[GGA-PBEsol] HfTiZnGa (space group I-4m2), neutral zinc on the titanium site, 32-atom cell, from the pure elements: formation energy = 0.61 eV
[r²SCAN] Ba2MgAg3Zn4 (space group P-4m2), neutral silver self-interstitial, 30-atom cell, from the pure elements: formation energy = 0.49 eV
[r²SCAN] Ge2Si2C (space group Cm), neutral germanium vacancy (next to 1 C), 50-atom cell, from the pure elements: formation energy = 2.38 eV
[r²SCAN] ordered Si0.5Sn0.5 (space group P3m1), neutral tin vacancy (site 3 of 4), 32-atom cell, Sn-rich: formation energy = 2.31 eV